Computed values

second transition state in the aqueous cleavage of the B-O bond of B(OH)2-OPO(OH)2 (a cluster model of borophosphosilicate glass) by H3PO4, 3 further explicit waters, etchant at 1 mol/L, associative path; at this point: H transfer / ωB97M-V/SMD//B3LYP-D4 / bond order (Wiberg) of the B–O linkage to the departing fragment: 0.70 / intrinsic atomic orbital (IAO) charge on the B center: 0.90 e / leaving O atom charge (IAO): -0.85 e
first transition state in the aqueous cleavage of the B-O bond of B(OH)2-OSi(OH)3 (a cluster model of borosilicate glass) by water, 4 further explicit waters, in pure water, associative path; at this point: B-O forms / ωB97M-V/SMD//B3LYP-D4 / bond order (Wiberg) of the B–O linkage to the departing fragment: 0.91 / intrinsic atomic orbital (IAO) charge on the B center: 0.92 e / leaving O atom charge (IAO): -0.87 e / B-O Wiberg bond order (forming bond): 0.26